DFT results

With SevenNet-l3i5 (machine-learned potential), we obtain for tetragonal NbRu₅NiAl₅ in I4̄m2 an incompressibility of 209 GPa.

With r2SCAN+D3(BJ), we obtain for WSeS in C2/m (C2/m order with 55% unlike pairs) a formation energy of -0.80 eV/atom.

Calculations on rhombohedral AuInSTe in R3m with WC yield a DOS within ~0.2 eV of EF of 0.307 states/eV per atom.

Calculations on kesterite Cu₂ZnGeTe₄ (+1.5% uniaxial strain along [001], other dimensions held) with HSE06 yield a calculated Eg (direct) of 0.677 eV.

Calculations on Y3CoZn2 in P4/mmm with GGA-PBEsol yield a magnetic moment per atom of 0.06 μB/atom.

With MACE-MPA-0 (machine-learned potential), we obtain for tetragonal Ba₄PBiS in I4mm (remark: without LO-TO splitting) a maximum zone-center phonon frequency (no LO-TO splitting) of 259 cm⁻¹.

Calculations on orthorhombic PbCd₄S₃Se₂ in Imm2 with r²SCAN yield a calculated Eg (direct) of 1.420 eV.

With HSE06, we obtain for monoclinic MgSn₅Se₆ in C2/m (+1.8% shear strain between [100] and [010]) an average distance from each atom to its closest neighbor of 2.840 Å, a minimum first-shell distance around Se of 2.757 Å and a first-shell Se bond distance (max.) of 3.272 Å.

With r²SCAN, we obtain for orthorhombic Mn₂W₃Sn in Cmmm a formation energy of 0.27 eV/atom.

Calculations on Sr2CaIrO6 in P21/c with LDA (remark: not the ground state) yield a DOS within ~0.4 eV of EF of 0.470 states/eV per atom and a spin polarisation in the vicinity of the Fermi level of 10.85 %.

With r²SCAN, we obtain for Au3Ag7 in C2/m a Debye temperature (elastic) of 200.1 K.

With GGA-PBEsol, we obtain for rhombohedral GeBi₂Se₂Te₂ in R3̄m (at 4 GPa) an average volume per atom of 25.5 Å³ per atom.

Calculations on tetragonal CdCoO₂ in P4/mmm with MACE-MPA-0 (machine-learned potential) yield a lowest zone-center optical phonon frequency (negative if imaginary) of -49.51 cm⁻¹.

With AK13, we obtain for alpha-Ga₂O₃ in R3̄c (+1.2% biaxial strain in the (10-10) plane) a calculated E_gap of 3.65 eV. When unstrained Ga2O3 (α, corundum, R-3c) is measured, the band gap is 5.1 eV.

With r²SCAN, we obtain for tetragonal AuCu₂Al in P4/mmm a formation energy of -0.23 eV/atom.

Calculations on orthorhombic Mn₃P in Cmcm (-2.4% uniaxial strain along [010], other dimensions held) with MACE-MPA-0 (machine-learned potential) yield a strain energy of 7.039 meV per atom and a uniaxial normal stress (compression negative) of -8.363 GPa.

With r²SCAN, we obtain for orthorhombic ScNaSnS₄ in Imma a calculated Eg (direct) of 0.885 eV.

Calculations on cubic C₁₂O₁₂Ru₄S₄ in I4̄3m (at 4.5 GPa) with rVV10 (remark: doubtful) yield a hole effective mass mh* harmonically averaged over directions of 3.598 m_0.

Calculations on rhombohedral Zn₂HfSiO₆ in R3 with HSE06+BSE yield a refractive index at λ = 589 nm from the Bethe–Salpeter equation of 2.018.

With SevenNet-0 (machine-learned potential), we obtain for rhombohedral Zr₄Ru₂NiGa in R3̄m a Hill-averaged shear modulus GH of 23.29 GPa, an aggregate Young's modulus Y (VRH) of 66.11 GPa, an elastic tensor component C11 of 185.1 GPa, an elastic tensor component C12 of 135.9 GPa, an elastic tensor component C13 of 116.2 GPa and an elastic tensor component C33 of 146.6 GPa.

Calculations on CCl3F3Si in C2/m with r2SCAN+rVV10 (remark: doubtful) yield a hole effective mass mh* harmonically averaged over directions of 2.498 m_0.

Calculations on cubic FeNi in Pm3̄m with r²SCAN yield a DOS within ~0.2 eV of EF of 1.257 states/eV per atom, a mean Fermi velocity ⟨vF⟩ of 3.235 10⁵ m/s, a spin polarisation in the vicinity of the Fermi level of -78.12 % and a largest local spin magnetic moment μ_spin of 3.046 μ_B. In experiments on Fe0.5Ni0.5 (alloy, Fm-3m), the ordered moment is 2.6 μB (for Fe, neutron diffraction and magnetometry).

Calculations on triclinic CrPt₄ in P1̄ with GGA-PBEsol yield a first-shell Pt bond distance (max.) of 2.793 Å.

With rev-vdW-DF2, we obtain for trippkeite (CuAs₂O₄) a calculated E_gap of 0.64 eV.